We ran PBEsol on AlIn₂P₃ (#182) (remark: doubtful: the cell and its end members may not have kept one structure) and found that its mixing enthalpy with respect to P63/mmc AlP and P63/mmc InP is 68.12 meV atom⁻¹.
We ran vdW-DF3-opt2 on AlIn₅P₆ (#162) (remark: doubtful: the cell and its end members may not have kept one structure) and found that its mixing enthalpy with respect to P63/mmc AlP and P63/mmc InP is 29.05 meV atom⁻¹.